First-principles data

We ran the Wannier-Mott model (on r2SCAN's masses and permittivity) on hawleyite (cadmium sulphide) (remark: by the Wannier-Mott model) and found that its binding energy E_b of the lowest singlet exciton (G₀W₀ bands) is 0.049 eV.

When ordered ZnSe₀.₅S₀.₅ in P4̄m2 is calculated with the Wannier-Mott model (on r2SCAN's masses and permittivity) (remark: by the Wannier-Mott model), the binding energy E_b of the lowest singlet exciton (G₀W₀ bands) is 0.0425 eV.

When HgZn2S3 in Fdd2 is calculated with the Wannier-Mott model (on r2SCAN's masses and permittivity) (remark: by the Wannier-Mott model), the binding energy E_b of the lowest singlet exciton (G₀W₀ bands) is 0.0351 eV.